DFT results

Formula & Symmetry & Functional & Remark & Calculated lowest direct bandgap [eV] \\
\hline
AlBSb2 & R3m & HSE06 hybrid DFT & doubtful & 0.413 \\